| Compound | Method | Result |
|---|---|---|
| type-B CoSi2 on silicon doped at 3 × 10²⁰ cm⁻³ with boron occupying 1/3 of the sites in plane 1 | r2SCAN | Fermi-level depth (in the slab's own bands) 0.00 eV; log₁₀ of the contact resistivity for n-type doping -8.35 Ω cm²; log10 of the p-type contact resistance-area product -9.16 Ω cm² |
| Zr3Si5 on Si, Sc first, 1/3 Ga in plane 2, doped to 3 × 10²⁰ cm⁻³ | PBEsol | Fermi-level depth (in the slab's own bands) 0.00 eV |
| type-A NiSi2/Si interface with 1/3 ML of Al in plane 1 and a doping concentration of 3 × 10²⁰ cm⁻³ | PBEsol | Fermi-level depth (in the slab's own bands) 0.0024 eV |